{"formula": "first transition state in aqueous cleavage of the Si-O bond of Si(CH3)2(OH)-OSiH3 (cluster model of a low-k organosilicate) by H2F3⁻", "case": "3 further explicit waters, etchant at 1 mol/L, associative path; at this point: Si-F forms", "xc": "ωB97M-V/SMD//B3LYP-D4", "Si-O Wiberg bond order (bond to the leaving group)": 0.59, "intrinsic atomic orbital charge on the central Si [e]": 1.68, "intrinsic atomic orbital charge on the leaving O [e]": -1.01, "Si-F Wiberg bond order (forming bond)": 0.19}
{"formula": "gas-phase reaction Ru(C2H5)Cp(CO)2 + Si(NH2)(OSiH3)3 → Ru(NHSi(OSiH3)3)Cp(CO)2 + C2H6", "case": "second reactant: a molecular model of an amino group on oxide; surface modeled: silicon oxynitride", "xc": "PW6B95-D3(BJ)//ωB97X-D3(BJ)", "remark": "not checked against measurements", "reaction enthalpy at 298 K [kJ/mol]": -12.3}
{"formula": "surface step Al(C2H5)3* → Al(C2H5)2* + C2H5* on aluminum/copper-terminated η2-CuAl(001), cell axes b < c < a", "xc": "harmonic transition-state theory on r²SCAN+rVV10//rev-vdW-DF2", "remark": "the same calculation in rev-vdW-DF2 missed its lab check on barriers; the saddle has no imaginary mode on a rigid slab", "log10 of the forward rate constant in s⁻¹ (200 °C)": 11.6, "log10 of the forward rate constant in s⁻¹ (300 °C)": 11.7, "log10 of the forward rate constant in s⁻¹ (400 °C)": 11.8, "log10 of the backward rate constant in s⁻¹ (300 °C, per site at unit coverages)": 9.0, "log10 of the reaction probability per collision from the gas (300 °C)": 0.0}
{"formula": "a-In-Hf-Zn-O (In:Hf:Zn = 3:1:2) containing an H_i defect", "case": "mean over sites, EF = Ec, versus ½H2", "xc": "HISS", "remark": "a learned potential made the glass; not checked against measurements; some of its traps are shallow in r2SCAN, and may ionise in a larger cell", "formation energy (charge -1) [eV]": 0.07}
{"formula": "homogeneous gas-phase protolytic reaction between Hf(CH3O)4 and HI producing Hf(CH3O)3I and CH3OH", "xc": "transition-state theory with Eckart tunneling on r²SCAN-D4//ωB97X-D3(BJ)", "remark": "the same calculation in ωB97M-V missed its lab check on rates; overstated, as the saddle lies below the reactants", "log10 of the rate constant in cm³ molecule⁻¹ s⁻¹ (100 °C, high-pressure limit)": -11.1, "log10 of the rate constant in cm³ molecule⁻¹ s⁻¹ (200 °C, high-pressure limit)": -11.5, "log10 of the rate constant in cm³ molecule⁻¹ s⁻¹ (300 °C, high-pressure limit)": -11.8, "log10 of the rate constant in cm³ molecule⁻¹ s⁻¹ (400 °C, high-pressure limit)": -11.9}
{"formula": "monoclinic gallium(III) oxide", "case": "Li atom occupying a Ga lattice site, -2 charge state, 6-fold coordinated Ga site, Cs symmetry", "xc": "PBEsol at r²SCAN's lattice", "mean distance from Li to 3 O neighbours (for the defect's Li) [Å]": 2.007}
{"formula": "ZnInGaO4 (indium gallium zinc oxide)", "sg": "R3m, rhombohedral", "case": "Sb atom occupying a Ga lattice site, ordered model, charge q = 0", "xc": "PBEsol (partly with r²SCAN force constants) + T-matrix", "remark": "not checked against measurements; the real, disordered material conducts heat much less well", "lowest resonant phonon-scattering frequency (sharp or broad, from the scattering phase shifts) [THz]": 1.5}
{"formula": "CaF2 (calcium fluoride)", "sg": "Fm-3m, cubic", "case": "F self-interstitial paired with a Na atom occupying a Ca lattice site, charge 0, Cs symmetry, atom: the defect's Na, with 7 F as neighbours", "xc": "DFT-r2SCAN", "remark": "the structure may be metastable in r2SCAN; the structure changed as it relaxed", "on-site force constant (stiffest axis, with all other atoms held) [eV/Å²]": 7.18, "on-site force constant (middle axis, with all other atoms held) [eV/Å²]": 3.40, "on-site force constant (softest axis, with all other atoms held) [eV/Å²]": 1.76}
{"formula": "[Sc(H2O)7]³⁺(aq) + C10H12N2O8⁴⁻(aq) ⇌ [Sc(C10H12N2O8)(H2O)]⁻(aq) + 6 H2O", "case": "ligand, in any protonation state: ethylenediaminetetraacetate", "xc": "ωB97M-V/SMD//B3LYP-D4 with no outer waters", "remark": "this method missed its lab check; the method's mean absolute error on like measurements is 9.3 log units", "log10 of the binding constant at 25 °C": 62.6, "standard Gibbs energy of reaction at 25 °C [kJ/mol]": -357.5}
{"formula": "uncovered (110) face of molybdenum", "case": "band of the antisymmetric C-H stretch of CH3 bonded to O (2 modes per cell) at the reacting site before the step OMe* → H2C=O* + H* (earlier: OMe is adsorbed alone), cell covering 1.1 square nanometres", "xc": "rev-vdW-DF2", "remark": "such values missed their lab check in r2SCAN+rVV10", "harmonic wavenumber (intensity-weighted mean) [cm-1]": 3015}
{"formula": "3C-SiC", "sg": "F-43m", "case": "Be on Si's site, net spin 2 μB at charge 0 and 1 μB at charge -1", "xc": "DFT-HSE06", "remark": "the spin is unsure", "mass-weighted displacement ΔQ between the charge states (0/-1) [amu^½ Å]": 0.99, "largest displacement of an atom between the charge states (0/-1) [Å]": 0.22}
{"formula": "clean InAs(111)B-2×2", "case": "reaction As2(g) → As2* (adsorption of a growth species), 1.92 nm² cell", "xc": "r²SCAN+rVV10", "remark": "not checked against measurements; a bond of the slab itself opens", "adsorption energy (negative if bound) [eV]": -0.90}